DFT results

* Be2ZnAs2 (space group P-3m1): r²SCAN density 5.09 g/cm³, energy above competing phases 78 meV/atom, cohesive energy 3.07 eV/atom, states at Fermi level 0.11 per eV per atom
* tetragonal zircon BiVO4 (space group I4_1/amd): r²SCAN+D4 density 6.31 g/cm³, energy above competing phases 11 meV/atom; vs experimental value: density 6.25 g/cm³ (dreyerite, X-ray)
* NaPbF3 (space group R3c): r²SCAN density 6.04 g/cm³, energy above competing phases 19 meV/atom, cohesive energy 4.00 eV/atom
* NdTaO4 (space group P2_1), spin-paired calculation: r²SCAN density 8.07 g/cm³
* CaGaSnN3 (space group R3m): r²SCAN density 5.95 g/cm³, energy above competing phases 48 meV/atom, cohesive energy 4.33 eV/atom
* BaHgSn (space group P63/mmc): r²SCAN+rVV10 density 7.57 g/cm³, energy above competing phases -26 meV/atom, cohesive energy 2.86 eV/atom, states at Fermi level 0.06 per eV per atom
* Be4BC (space group P4/mmm): r²SCAN density 2.23 g/cm³, energy above competing phases 91 meV/atom, cohesive energy 4.91 eV/atom, states at Fermi level 0.14 per eV per atom
* Ca3InH (space group Pm-3m): r²SCAN density 3.18 g/cm³, states at Fermi level 0.47 per eV per atom
* NaBeF3 (space group R3): r²SCAN+rVV10 density 2.44 g/cm³, energy above competing phases 65 meV/atom, cohesive energy 4.83 eV/atom
* ZrCl4 (space group I4/mmm): r²SCAN+rVV10 density 2.96 g/cm³, cohesive energy 4.28 eV/atom; vs experimental value: ZrCl4 (P2/c): cohesive energy 4.28 eV per atom (heats of formation); ZrCl4 (monoclinic, P2/c): density 2.803 g/cm³ (288 K)
* Sr2OF2 (space group P-3m1): r²SCAN density 4.60 g/cm³, energy above competing phases 53 meV/atom, cohesive energy 5.32 eV/atom
* WSi2As2P2 (space group R3m): r²SCAN+rVV10 density 5.40 g/cm³, energy above competing phases 40 meV/atom, cohesive energy 4.67 eV/atom
* CaOsSi (space group P4/nmm): r²SCAN density 7.07 g/cm³, energy above competing phases -31 meV/atom, cohesive energy 5.50 eV/atom, states at Fermi level 0.38 per eV per atom
* BaZnO2 (space group P3_121): r²SCAN+rVV10 density 5.88 g/cm³, energy above competing phases 7 meV/atom, cohesive energy 4.71 eV/atom
* Ba2GeP2 (space group P2_1/c): r²SCAN+rVV10 density 4.62 g/cm³, energy above competing phases -33 meV/atom, cohesive energy 4.19 eV/atom
* Li5Tl2 (space group R-3m): GGA-PBEsol density 5.82 g/cm³, states at Fermi level 0.34 per eV per atom
* ZnGeO3 (space group Pmma): r²SCAN density 5.22 g/cm³, energy above competing phases 88 meV/atom, cohesive energy 4.46 eV/atom
* Ir5Zn2SiB2 (space group P4/mbm): r²SCAN density 15.30 g/cm³, energy above competing phases 18 meV/atom, cohesive energy 5.96 eV/atom, states at Fermi level 0.12 per eV per atom
* CsBiO2 (space group C2/c): vdW-DF-cx density 6.59 g/cm³, energy above competing phases -24 meV/atom
* AgZnGaS3 (space group Cm): r²SCAN density 4.50 g/cm³, energy above competing phases 22 meV/atom
* SrAlSiH (space group P3m1): r²SCAN density 3.12 g/cm³, energy above competing phases -55 meV/atom
* Nb2TcB2 (space group P4/mbm): r²SCAN density 8.50 g/cm³, energy above competing phases -29 meV/atom, cohesive energy 7.05 eV/atom, states at Fermi level 0.39 per eV per atom
* TlNdS2 (space group R-3m): r²SCAN+rVV10 density 6.20 g/cm³, energy above competing phases -9 meV/atom
* OsSbP (space group P2_1/c): r²SCAN density 10.53 g/cm³, energy above competing phases 77 meV/atom, cohesive energy 4.94 eV/atom